First-principles data

When the F-43m AlAs host with oxygen incorporated at 3.12% of the arsenic lattice positions (6.8×10²⁰ cm⁻³) (periodic array of neutral dopants, at the undoped r2SCAN lattice, site symmetry 3m, no spin-orbit coupling) is calculated with DFT (r2SCAN) (remark: not checked against measurements), the shift on doping of the lowest level into which the conduction band edge splits (minority spin) is -0.474 eV, the spectral weight of the lowest level into which the conduction band edge splits (minority spin) is 8 %, the shift on doping of the second-lowest level into which the conduction band edge splits (minority spin) is 0.018 eV, the spectral weight of the second-lowest level into which the conduction band edge splits (minority spin) is 65 %, the shift on doping of the third-lowest level into which the conduction band edge splits (minority spin) is 0.211 eV and the spectral weight of the third-lowest level into which the conduction band edge splits (minority spin) is 24 %.
When Si_Zn-doped Zn$_2$SnO$_4$ (P$_{4122}$) at 12.5% site fraction, 3.1×10²¹ Si/cm³ (periodic array of neutral dopants, site beside 4 O, at the undoped r2SCAN lattice, site symmetry 1, no spin-orbit coupling) is calculated with TASK on r²SCAN geometries (remark: not checked against measurements; the host is distorted throughout the cell; the conduction band edge is ill-defined), the shift on doping of the lowest level into which the conduction band edge splits is -1.261 eV, the spectral weight of the lowest level into which the conduction band edge splits is 61 %, the shift on doping of the second-lowest level into which the conduction band edge splits is 0.868 eV and the spectral weight of the second-lowest level into which the conduction band edge splits is 25 %.
When cubic SrTiO$_3$ (Pm-3m) with Mo at 6.25% of the Ti positions and a dopant density of 1.0 × 10²¹ /cm³ (periodic array of neutral dopants, at the undoped r2SCAN lattice, site symmetry m-3m, no spin-orbit coupling) is calculated with LAK on r²SCAN geometries (remark: not checked against measurements; another form is close in energy, and other methods may prefer it; its carriers are neither clearly free nor bound; the conduction band edge is ill-defined), the shift on doping of the lowest level into which the conduction band edge splits (majority spin) is -0.583 eV, the spectral weight of the lowest level into which the conduction band edge splits (majority spin) is 44 %, the shift on doping of the second-lowest level into which the conduction band edge splits (majority spin) is 0.097 eV, the spectral weight of the second-lowest level into which the conduction band edge splits (majority spin) is 45 %, the shift on doping of the third-lowest level into which the conduction band edge splits (majority spin) is 0.725 eV and the spectral weight of the third-lowest level into which the conduction band edge splits (majority spin) is 10 %.
We ran HSE06 on r²SCAN+rVV10 geometries on Hf-substituted 2H-WS$_2$ (P63/mmc, 4.17% of W replaced, N_Hf = 7.7×10²⁰ cm⁻³) (bulk layered crystal, periodic array of neutral dopants, at the undoped r2SCAN+rVV10 lattice, no spin-orbit coupling) (remark: not checked against measurements) and found that its shift on doping of the lowest level into which the conduction band edge splits is -0.030 eV, its spectral weight of the lowest level into which the conduction band edge splits is 23 %, its shift on doping of the second-lowest level into which the conduction band edge splits is 0.037 eV, its spectral weight of the second-lowest level into which the conduction band edge splits is 35 %, its shift on doping of the third-lowest level into which the conduction band edge splits is 0.109 eV and its spectral weight of the third-lowest level into which the conduction band edge splits is 38 %.
We ran TASK on r²SCAN geometries on cubic BN (F-43m) with Si at 6.25% of the N positions and a dopant density of 5.3 × 10²¹ /cm³ (periodic array of neutral dopants, at the undoped r2SCAN lattice, site symmetry -43m, no spin-orbit coupling) (remark: not checked against measurements; another form is close in energy, and other methods may prefer it; its carriers are neither clearly free nor bound) and found that its shift on doping of the lowest level into which the conduction band edge splits (minority spin) is 0.028 eV, its spectral weight of the lowest level into which the conduction band edge splits (minority spin) is 66 %, its shift on doping of the second-lowest level into which the conduction band edge splits (minority spin) is 0.090 eV and its spectral weight of the second-lowest level into which the conduction band edge splits (minority spin) is 29 %.
When Re-substituted β-Ga$_2$O$_3$ (C2/m, Re on Ga sites, Re/(Re+Ga) = 8.33 at.%, 3.2×10²¹ cm⁻³) (periodic array of neutral dopants, site beside 6 O, at the undoped r2SCAN lattice, no spin-orbit coupling) is calculated with TASK on r²SCAN geometries (remark: not checked against measurements; the conduction band edge is ill-defined), the shift on doping of the lowest level into which the conduction band edge splits (minority spin) is -0.080 eV, the spectral weight of the lowest level into which the conduction band edge splits (minority spin) is 26 %, the shift on doping of the second-lowest level into which the conduction band edge splits (minority spin) is 0.289 eV and the spectral weight of the second-lowest level into which the conduction band edge splits (minority spin) is 70 %.
When F-43m BAs with [Te_As] = 1.1×10²¹ cm⁻³ (3.12% of As sites) (periodic array of neutral dopants, at the undoped r2SCAN lattice, no spin-orbit coupling) is calculated with DFT (r2SCAN) (remark: not checked against measurements), the shift on doping of the lowest level into which the conduction band edge splits is -0.111 eV, the spectral weight of the lowest level into which the conduction band edge splits is 81 %, the shift on doping of the second-lowest level into which the conduction band edge splits is -0.029 eV and the spectral weight of the second-lowest level into which the conduction band edge splits is 18 %.
We ran HSE06 on r²SCAN geometries on GaAlAs$_2$ in the P-4m2 structure with 12.5% Si occupancy of the Ga sublattice (1.4×10²¹ cm⁻³) (ordered alloy, periodic array of neutral dopants, at the undoped r2SCAN lattice, no spin-orbit coupling) (remark: not checked against measurements) and found that its shift on doping of the lowest level into which the conduction band edge splits is -0.334 eV, its spectral weight of the lowest level into which the conduction band edge splits is 46 %, its shift on doping of the second-lowest level into which the conduction band edge splits is -0.098 eV and its spectral weight of the second-lowest level into which the conduction band edge splits is 49 %.